First-principles data

When a sheet of MoWSTe3 in Cm (layer count 2) is calculated with vdW-DF-cx, the computed minimum direct energy gap is 0.849 eV.
We ran PBEsol on Zr3CN2 in P-3m1 and found that its electronic density of states near the Fermi level (within about 0.2 eV) is 0.302 states/eV per atom.
We ran r²SCAN on the (010) surface of Si2C in C2221 (7.3 Å film) (remark: doubtful: the cells may differ in a second way, such as a distortion that only some of them made, so their differences needn't come from the stated change) and found that its electronic density of states near the Fermi level (within about 0.2 eV) is 0.209 states/eV per atom.
When TaWMo2S5Se3 in Pm is calculated with PBE+D3(BJ), the density ρ is 7.085 g/cc, the average nearest-neighbor distance is 2.443 Å, the lattice parameter a is 5.604 Å, the cell length b is 3.239 Å, the unit cell dimension c is 12.32 Å and the conventional unit cell angle β is 90.75 deg.